Computed values

With rev-vdW-DF2, we obtain for a sheet of O<sub>3</sub>PdSe [P2<sub>1</sub>/m] (N = 2 layers) an E<sub>vac</sub> − E<sub>VBM</sub> of 5.34 eV.